Calculated properties

| formula | case | functional | density of states within about 0.2 eV of the Fermi level [states/eV per atom] |
|---|---|---|---|
| ScAuAg | thin (110)-oriented layer, thickness ~7 Å, Cd replacing the outermost Ag atoms | HISS | 0.368 |